| compound | case | method | remark | Bader charge of the attacked Hf [e] | Bader charge of the leaving O [e] |
|---|---|---|---|---|---|
| amorphous Hf2Si2O5N2 network | reaction Hf-O + NH3 → Hf-NH2 + H-O of one molecule with one Hf-O bond, at one 1.89 Å bond picked as typical, with the attacked Hf bonded to 3 O and 2 N, and the leaving O to 1 Si and 1 Hf at an angle of 157° to the bond, before the molecule comes | r2SCAN+rVV10 | a learned potential made the glass | 2.54 | -1.45 |